Calculated properties

compound	space group	method	result	experimental value
monoclinic cesium chromium tribromide (CsCrBr3)	No. 15	HSE06	theoretical Eg^dir 2.86 eV	-
BaCaNH	R3m	PBE0	formation energy from the elements -0.6 eV atom⁻¹	-
monoclinic MoTe2O7	No. 14	r2SCAN	formation energy from the elements -1.5 eV atom⁻¹	-
cubic CsZnBi	No. 198	PBE	formation energy from the elements -0.2 eV atom⁻¹	-
cubic RhCuZn2	No. 225	r2SCAN	formation energy from the elements -0.3 eV atom⁻¹	-
LiRhH3	Pm-3m	PBEsol	theoretical Eg 0.0 eV	-
hexagonal Ti5Sn3O	No. 193	r2SCAN	formation energy from the elements -0.9 eV atom⁻¹	-
demicheleite-(Cl) (bismuth sulfochloride)	-	r2SCAN+rVV10	theoretical Eg^dir 2.08 eV	band gap 1.89 eV (SbSI type)
cubic Ir3Sn7	No. 229	PBEsol, Reuss's bound at 300 K	Reuss-averaged bulk modulus at room temperature (PBEsol) 121.2 GPa	-
tetragonal scheelite BVO	-	DD-r2SCANH with spin-orbit coupling	theoretical Eg 3.4 eV	-
tetragonal NaAlTe2	No. 122	r2SCAN	volume 34 Å^3/atom	-
monoclinic Tl5SbO4	No. 10	optB86b-vdW	mass density 9.74 g/cc; energy above the lowest-energy combination of other phases 185 meV per atom; density of states at the Fermi level 0.09 per eV per atom	-
TiNb2Re	Fm-3m	r2SCAN, from the Fermi surface	average Drude plasma frequency 7.32 eV	-
3R-AgRhO2	-	evGW0 from PBE	minimum vertical QP gap in eigenvalue-only self-consistent GW with fixed W (evGW0) 1.42 eV	-
trigonal BaCoIO6	No. 149	HSE06	theoretical Eg 4.1 eV	-
trigonal sodium sulphate (Na2SO4)	No. 164	r2SCAN+rVV10	frequency of the softest optical mode at the Brillouin-zone center -89 cm^-1; top of the phonon spectrum at Γ with the LO–TO correction applied 1306 cm^-1	-